DFT results

rhombohedral La₆MoO₁₂ in R3̄, No. 148 was studied in HSE06, where its computed smallest direct gap equals 3.75 eV. Within r2SCAN, tetragonal ZrOTe in P4/nmm, No. 129 is found to have a computed smallest direct gap of 1.20 eV. Within HSE06, monoclinic Li₆Mg₅In₄Cl₂₀ in C2/m, No. 12 is found to have a computed smallest direct gap of 4.16 eV. Within HSE06, rhombohedral CsSbF₆ in R3̄, No. 148 is found to have a computed smallest direct gap of 7.92 eV. Within HSE06, rhombohedral GeTe in R3̄m, No. 166 is found to have a computed smallest direct gap of 0.15 eV. Within HSE06, monoclinic ordered CaSn₀.₅Ge₀.₅Te₂ in Cm, No. 8 is found to have a computed smallest direct gap of 1.09 eV. rhombohedral Ba₂PdTe in R3̄m, No. 166 was studied in HSE06, where its computed smallest direct gap equals 1.13 eV and its ρ_calc equals 5.32 g cm⁻³. Within HSE06, tetragonal KMgSb in P4/nmm, No. 129 is found to have a computed smallest direct gap of 1.87 eV and a ρ_calc of 3.21 g cm⁻³. Within HSE06, LaB2N3 in Cmc21 is found to have a computed smallest direct gap of 2.94 eV. Within r2SCAN, RbInMo2O8 in R-3 is found to have a computed smallest direct gap of 4.38 eV. BaInSnH in P3m1 was studied in r2SCAN, where its computed smallest direct gap equals 0.62 eV. Within HSE06, γ-SnF₂ in P4₁2₁2, No. 92 is found to have a computed smallest direct gap of 4.91 eV.